First-principles data

compound, symmetry, case, theory, remark, result
monoclinic Nb6C5, -, "DFT-r2SCAN optimised structure, c0 < a0 < b0", DFT-r2SCAN, -, constant-mean-free-path ρλ (harmonic mean over the three principal axes) 16.4 ×10⁻¹⁶ Ω m²
thiospinel CuRh2S4, -, cell and coordinates from the r²SCAN meta-GGA, r²SCAN+SOC + Boltzmann transport with a constant mean free path, the same calculation in r2SCAN missed its lab check; the mean Hall coefficient's sign depends on the scattering that is assumed, apparent carrier conc. n_Hall at 295 K (from magnitude of avg. RH) 36.3 ×10²² cm⁻³; μH/λ at 295 K (mean free path λ in nm) 0.0587 cm²/Vs
Ta, "Im-3m, #229", "stretched along [100] with all other stress components relaxed to a constant 4 GPa hydrostatic pressure, stress and strain in excess of their hydrostatic values", DFT-r2SCAN, -, enthalpy per atom at 1% tensile strain relative to zero strain 0.8 meV atom⁻¹; enthalpy per atom at 2.5% tensile strain relative to zero strain 5.0 meV atom⁻¹; enthalpy per atom at 5% tensile strain relative to zero strain 19.8 meV atom⁻¹; enthalpy per atom at 7.5% tensile strain relative to zero strain 42.4 meV atom⁻¹; enthalpy per atom at 10% tensile strain relative to zero strain 70.5 meV atom⁻¹; enthalpy per atom at 12.5% tensile strain relative to zero strain 103.3 meV atom⁻¹
the gas-phase ligand exchange TaF5 + BH3 → TaHF4 + BH2F, -, -, PW6B95-D3(BJ)//ωB97X-D3(BJ), not checked against measurements, enthalpy of reaction at 298 K 16.9 kJ/mol
gas-phase dissociation GaMe3(PMe3)⁺ → GaMe2(PMe3) + CH3⁺, -, -, ωB97M-V//ωB97X-D3(BJ), not checked against measurements, dissociation energy at 0 K 5.52 eV
"TiN(100) slab, initially bare, with Cl surface coverage of 2.8 atoms per square nanometre", -, "reaction Cl(g) → Cl(surface), periodic surface cell, 0.71 nm² in area", RPBE//r²SCAN+rVV10, not checked against measurements, average ΔE of reaction over the coverage range from zero to the present coverage -3.44 eV
Mo, "Im-3m, #229", "under uniaxial compression along [110], all other stress components relaxed", DFT-r2SCAN, -, lateral strain normal to both the load axis and [001] at 0.8% axial compression 0.4 %; lateral strain normal to both the load axis and [001] at 2% axial compression 0.9 %; lateral strain normal to both the load axis and [001] at 4% axial compression 1.8 %; lateral strain normal to both the load axis and [001] at 6% axial compression 2.7 %; lateral strain normal to both the load axis and [001] at 8% axial compression 3.7 %; lateral strain normal to both the load axis and [001] at 10% axial compression 4.5 %
Σ11 (113)[1-10] symmetric tilt grain boundary in L12 Al3Sc, -, -, PBEsol + Landauer transport, the same calculation in r2SCAN missed its lab check on pure metals' clean boundaries, AR 1.72 fΩ m²; mean reflection coefficient for electrons 49.6 %; Landauer conductance per unit area 0.2894 ×10¹⁵ S/m²